Simulation summary

[TeO(HO2)2(OH)3]⁻ in aqueous solution (octahedral, singlet, ligand bound by 2 O, protonated at O ×2; ligand, in any protonation state: peroxide) was studied in ωB97M-V/SMD//B3LYP-D4 with no outer waters, where its intrinsic atomic orbital charge on Te equals 2.73 e, its mean intrinsic atomic orbital charge per HO2 ligand equals -0.58 e, its intrinsic atomic orbital charge on the oxo ligand equals -1.09 e, its mean intrinsic atomic orbital charge per hydroxide ligand equals -0.49 e and its intrinsic atomic orbital charge on the most positive H equals 0.425 e.
the reaction CH3C(O)OOH + GeHF(GeH3)2 → CH3COOH + GeHF(GeH3)(OGeH3) in aqueous solution (undissociated solutes at 1 mol L⁻¹ in pure water, no explicit solvent molecules) was studied in ωB97M-V/SMD//B3LYP-D4 (remark: checked against only a few measurements), where its Gibbs energy of reaction at 25 °C equals -370.9 kJ/mol and its electronic energy of reaction equals -377.6 kJ/mol.
Within PBEsol ΔSCF on HSE06 geometries, the mean line of the regular Si atoms inside the amorphous Si3N4 in a stack of SiO2 on Si3N4 (model 2) (remark: one small model of the interface) is found to have a core-level Si 2p binding energy (from the valence band maximum of amorphous Si3N4, calibrated to one measured line) of 101.17 eV.
Within r2SCAN+rVV10, a free-standing (011) slab of monoclinic (P21/c) ZrO2 with 7 cation layers (without adsorbed species) (remark: not checked against measurements) is found to have an effective coordination number in cation layer 1 (counted from the face with the higher vacuum level) of 4.6, an effective coordination number in cation layer 2 (counted from the face with the higher vacuum level) of 6.2, an effective coordination number in cation layer 3 (counted from the face with the higher vacuum level) of 6.8, an effective coordination number in cation layer 4 (counted from the face with the higher vacuum level) of 6.7, an effective coordination number in cation layer 5 (counted from the face with the higher vacuum level) of 6.8 and an effective coordination number in cation layer 6 (counted from the face with the higher vacuum level) of 6.4.
the gas-phase dissociative ionization e⁻ + Ir(C5Me5)(C2H4) → Ir(C5Me5)⁺ + C2H4 + 2 e⁻ was studied in PBE0-D3(BJ)//ωB97X-D3(BJ) (remark: not checked against measurements), where its thermochemical threshold energy at 0 K equals 8.73 eV.
Within LAK, Pt2CaGe2 (P4/nmm, no. 129) (at the r2SCAN equilibrium geometry) is found to have a ballistic conductance per area (across the (001) plane) of 0.168 ×10¹⁵ S/m², a ballistic conductance per area (across the (100) plane) of 0.663 ×10¹⁵ S/m², a ballistic conductance per area (across the (110) plane) of 0.664 ×10¹⁵ S/m², a ballistic conductance per area (across the (101) plane) of 0.616 ×10¹⁵ S/m² and a ballistic conductance per area (across the (111) plane) of 0.638 ×10¹⁵ S/m².
Within r2SCAN ΔSCF on r2SCAN+rVV10 geometries, a surface Ga atom (bonded to 5 O; 4.4 Å below the adsorbate-free surface's top heavy atom) beside the adsorbed product of the step O-AlMeCl* + H2O → O-AlCl(OH)* + CH4 (earlier: AlMe2Cl monomer binds at O-H and loses Me as CH4) on amorphous InGaZnO4 with 6.9 OH per nm² (coverage 0.86 per nm²) (remark: its lab check passed, but had no case like this; one small patch, and a learned potential made the glass; the surface is metastable, as it has a lower form; the product may have lower forms) is found to have a core-level Ga 2p3/2 binding-energy shift (relative to the substrate's own line) of 0.26 eV, an initial-state part of the Ga 2p3/2 shift (relative to the substrate's own line) of 0.10 eV and a final-state (screening) part of the Ga 2p3/2 shift (relative to the substrate's own line) of 0.16 eV.
Within rev-vdW-DF2, AlHF2* dissociation to AlHF* + F* at the (0001) surface of ruthenium is found to have a Al-F distance in the transition state (breaking bond) of 2.74 Å, a magnitude of the transition state's imaginary frequency (rigid slab) of 99 cm-1, a net Bader charge on the adsorbate in the transition state of 0.05 e and a zero-point correction to the forward barrier of -0.03 eV.